At the AM05 level, monoclinic FeMnPtPd2Ni3 (Pm) (remark: doubtful: it includes the strain energy of another functional's geometry) shows an energy of mixing ΔE_mix (reference states: FePt2Pd2Ni3 and FeMn2Pd2Ni3, both in space group P2/m) of -8.079 meV/atom.